We ran r²SCAN on Y4CuZnGa2 [R-3m, no. 166] (in the Sc4CuZnGa2 lattice) and found that its density of states within about 0.2 eV of the Fermi energy is 0.725 states/eV per atom. We ran B3LYP on Al3NP2 [P3m1, no. 156] and found that its computed band gap is 1.5 eV.